First-principles data

| Crystal | Symmetry | System | Method | Remark | Result |
|---|---|---|---|---|---|
| AgHf2Pd3 | No. 99 | (110) slab, 7.3 Å film | r2SCAN+SOC | - | work function 4.3 eV |
| ordered PdTe0.5Se1.5 | No. 7 | V_Pd× center (next to 4 Se and 2 Te), 24-atom cell | DFT (PBEsol) | - | density of states within about 0.4 eV of the Fermi level 0.572 states/eV per atom |
| FeGa4Sr | No. 51 | Ge_Ga center (4-fold site), 1 in 16 | PBEsol+DMFT | - | largest lasting moment of a d shell in the paramagnet 0.747 μB; largest instantaneous moment of a d shell 1.852 μB |
| α-Sn | Fd-3m | (311) surface, 7.9 Å film, hydrogen-capped | PBEsol+D3(BJ) | doubtful: it includes the strain energy of another functional's geometry | surface energy relative to the bulk and H2 molecules 0.721 J/m² |
| Te4V | - | nanosheet | r2SCAN meta-GGA | doubtful | work function 5.1 eV |
| INbSe12Ta2 | No. 114 | - | PET-OMat-S (machine-learned potential) | doubtful: the cells may differ in a second way, such as a distortion that only some of them made, so their differences needn't come from the stated change | energy of mixing from Nb3Se12I and Ta3Se12I in the P4/mnc structure -2.889 meV/atom |
| MgY2 | No. 123 | - | optPBE-vdW | - | density of states within about 0.4 eV of the Fermi level 1.291 states/eV per atom |
| Nb2Mo2S3Se5 | Cm | sheet, 1 layer | rVV10 | - | formation energy -0.7 eV/atom |